{"formula": "LiCoAs", "sg": "#129", "xc": "PBE", "atomic volume [Å³/atom]": 14.4}
{"formula": "HfFePb", "sg": "#189", "xc": "PBEsol", "atomic volume [Å³/atom]": 18.4}